Calculations on AlGaHgSe₃Te (P1, No. 1) with MS2 (remark: doubtful: it includes the strain energy of another functional's geometry) yield a formation energy of -0.56 eV per atom.
With r²SCAN, we obtain for LuSc₃La₂O₉ (P3m1, No. 156) a formation energy of -3.66 eV per atom.
With PBEsol, we obtain for InNaAs (C2/m, No. 12) a formation energy of -0.32 eV per atom.
With MACE-MPA-0 (machine-learned potential), we obtain for Ni₂NpGe₂ (I4/mmm, No. 139) (remark: not the ground state) a formation energy of -0.35 eV per atom.
With r²SCAN, we obtain for Bi₂LaO₄I (P4/mmm, No. 123) a formation energy of -2.12 eV per atom.
Calculations on TaGaPb₄O₈ (Cmmm, No. 65) with PBEsol yield a formation energy of -1.70 eV per atom.
Calculations on PtSe (R-3m) with RPA@r2SCAN yield a formation energy of -0.25 eV per atom.
Calculations on WNiP₂ (P6₃/mmc, No. 194) with r²SCAN yield a formation energy of -0.51 eV per atom.
With optB86b-vdW, we obtain for Pd₆Ba₂GeAs (R3̄m, No. 166) (remark: doubtful: it includes the strain energy of another functional's geometry) a formation energy of -0.63 eV per atom.
Calculations on CuZr (Cm) with LDA (remark: doubtful: it includes the strain energy of another functional's geometry) yield a formation energy of -0.16 eV per atom.
Calculations on RhCu₄ (I4/m, No. 87) with r²SCAN yield a formation energy of 0.02 eV per atom.
With rev-vdW-DF2, we obtain for Sn₂MoTiS₈ (P2/m, No. 10) a formation energy of -0.73 eV per atom.
With SevenNet-l3i5 (machine-learned potential), we obtain for La2TaNbO8 (C2) a formation energy of -3.18 eV per atom.
Calculations on ZnAg₉ (Pmmm, No. 47) with PBEsol yield a formation energy of -0.01 eV per atom.
With PBEsol, we obtain for Ta4Ru2NiAl9 (P4mm) a formation energy of -0.24 eV per atom.
Calculations on ordered GaTe₀.₅Se₀.₅ (P3m1, No. 156) with SevenNet-0+D3(BJ) (machine-learned potential) yield a formation energy of -0.43 eV per atom.
Calculations on C₆H₉BrN₂Se₂ (C2/c, No. 15) with PBEsol+D3(BJ) (remark: doubtful: it includes the strain energy of another functional's geometry) yield a formation energy of -0.03 eV per atom.
Calculations on Sc3Au2Zn2Sn2 (Cm) with SevenNet-0 (machine-learned potential) yield a formation energy of -0.61 eV per atom.
Calculations on Pd₆InTe (P4/mmm, No. 123) with optB88-vdW yield a formation energy of -0.26 eV per atom.
With PET-MAD-S 1.6 (machine-learned potential), we obtain for InAuSc₂ (P4/mmm, No. 123) a formation energy of -0.68 eV per atom.
Calculations on Rh3CuAl4 (P4/mmm) with MS1 yield a formation energy of -0.99 eV per atom.
Calculations on Li2MgCoN2 (R3m) with r²SCAN (remark: not the ground state; doubtful) yield a formation energy of -0.48 eV per atom.
Calculations on Zr2V2C3N (R-3m) with PET-MAD-S 1.6 (machine-learned potential) yield a formation energy of -1.03 eV per atom.
Calculations on TiCs₂F₂I₄ (C2/m, No. 12) with LDA yield a formation energy of -2.14 eV per atom.